{"formula": "AlNaSe2", "sg": "I-42d", "xc": "r2SCAN+rVV10", "net magnetic moment μ [μ_B/atom]": 0.00}
{"formula": "AgSrLaBr6", "sg": "P-6", "case": "temperature: 300", "xc": "Boltzmann equation in PET-MAD, on a structure that the potential relaxed and DFT didn't", "average fractional linewidth Γ/ω at T = 300 K from the phonon BTE with an ML potential [%]": 8.0}
{"formula": "WTlSbO6", "sg": "Ima2", "xc": "HSE", "computed energy gap [eV]": 4.17}
{"formula": "Tl2NiSe2", "sg": "Pbam", "xc": "r2SCAN+rVV10", "ρ [g/cm³]": 8.70, "decomposition energy ΔE_d (compound minus competing phases) [meV atom⁻¹]": 7, "energy of cohesion [eV per atom]": 3.40, "N(E_F) [per eV per atom]": 0.05}
{"formula": "HfLi2O3", "sg": "C2/c", "lab value": "formation enthalpy -1774 kJ/mol (monoclinic, 298 K)", "xc": "r²SCAN", "formation energy from the elements [eV per atom]": -3.01}
{"formula": "Rb2TaNbN4", "sg": "I-4", "xc": "r2SCAN+rVV10", "net magnetic moment μ [μ_B/atom]": 0.00}
{"formula": "NbCsO2F2", "sg": "Amm2", "xc": "r²SCAN", "formation energy from the elements [eV per atom]": -3.11}
{"formula": "Bi3Mg3CaK", "sg": "P-6", "xc": "HSE", "computed direct gap E_g^dir [eV]": 0.27}
{"formula": "Bi2AuLa", "sg": "P4/nmm", "xc": "r²SCAN", "mean atomic volume [A^3/atom]": 28.1}
{"formula": "TaIn3F6", "sg": "P-1", "case": "wavelength: 633, thickness: 10", "xc": "r²SCAN", "lowest principal plasma energy [eV]": 0.00, "second-largest principal plasma energy ħω_p as a fraction of the largest": 0.67, "energy width ΔE of the transparent range above the lowest plasmon resonance [eV]": 0.22, "optical reflectivity at a wavelength of 633 nm [%]": 58, "−Re(ε)/Im(ε) at a wavelength of 633 nm": 0.34, "CIE L*": 82}
{"formula": "Sn5Ca2Sb", "sg": "P4/mmm", "xc": "r²SCAN", "mean atomic volume [A^3/atom]": 26.8}
{"formula": "RhCo2Ti", "sg": "P4/mmm", "xc": "r²SCAN", "computed energy gap [eV]": 0.00}